At the PET-OMAD-S (machine-learned potential) level, Pb4AuPd (No. 97) shows a bulk modulus of 64 GPa.
At the DFT (PBEsol) level, PtRuMn2P2 (No. 31) shows a bulk modulus of 204 GPa.
According to DFT (PBEsol), Zn5S3SeTe (No. 44) has a bulk modulus of 66 GPa.
According to EAM (force field), NiFe4 (No. 12) has a bulk modulus of 181 GPa. In the lab, Fe0.8Ni0.2 (alloy, ε (hcp), P63/mmc) shows a bulk modulus of 171.8 GPa (high-pressure phase, extrapolated to zero pressure, diamond-anvil XRD).
At the PET-OMAD-S (machine-learned potential) level, InSc2Y9N12 (No. 12) shows a bulk modulus of 169 GPa.
According to PET-OMat-S (machine-learned potential), BiMg3Li4 (No. 229) has a bulk modulus of 28 GPa.
According to DFT (PBEsol), Pb4SSeTe2 (C2/m) has a bulk modulus of 50 GPa.
At the PET-OMat-S (machine-learned potential) level, Co4Fe4V3MnSi4 (No. 215) shows a bulk modulus of 225 GPa.